Simulation summary

We ran HSE06@PBE on the (0 1 0) SnGeO4 surface in Cmmm, No. 65 (9.8-Å-thick slab) and found that its electron affinity is 6.06 eV.
When BaSrTiHfO6 in I-4, No. 82 is calculated with PBEsol, the mean electronic relative permittivity is 5.391, the long-wavelength refractive index (mean over directions) is 2.322 and the birefringence (extraordinary less ordinary index) is 0.006.
We ran LDA on a Zn_In center (next to 9 In and 3 Sn) in Ag3In3Sn2 in P3m1, No. 156 (substituted fraction x = 1/12) (remark: doubtful) and found that its substitution energy is 0.40 eV.
We ran PET-OMAD-S+D3(BJ) (machine-learned potential) on ZrPtS2Se2 in Pm, No. 6 and found that its lowest optical phonon at the zone centre (negative if imaginary) is 91.31 cm⁻¹.
When vanadium at the Zr position in HfZrN2 in P-6m2, No. 187 (substituted fraction x = 1/9) is calculated with LDA, the density of states within about 0.4 eV of the Fermi level is 0.293 states/eV per atom.
We ran r2SCAN on a Mn_Ti center in Sr2TiNbO6 in P4/mmm, No. 123 (substituted fraction x = 1/4) and found that its lattice constant a is 5.641 Å, its lattice constant c is 4.000 Å and its change in volume per atom is 1.282 %.
When CuAlNBr in I2_12_12_1, No. 24 (with +1.6% equibiaxial strain parallel to (001) in the ordered crystal's frame) is calculated with PBEsol, the lattice constant a is 4.914 Å, the lattice constant b is 4.972 Å and the lattice constant c is 10.79 Å.
When TiMoS4 in P-6m2, No. 187 is calculated with PBE+D3(BJ), the lattice constant a is 3.217 Å and the lattice constant c is 11.86 Å.
We ran SevenNet-0 (machine-learned potential) on the (10-10) Mg3Zn2CdO6 surface in P31m, No. 157 (14.9-Å-thick slab) and found that its surface energy is 1.07 J/m2.
When Ni6CuAu5 in Pmm2, No. 25 is calculated with r2SCAN (remark: doubtful), the magnetic moment is 0.31 μB/atom.
We ran r2SCAN on a Cu_Ag center (9-fold site) in MgYAg in P31m, No. 157 (substituted fraction x = 1/9) and found that its substitution energy is 0.29 eV.
When the (100) surface of CuGaS2 in Pmn21 (3.8 Å film) is calculated with PW91, the electron affinity is 3.96 eV.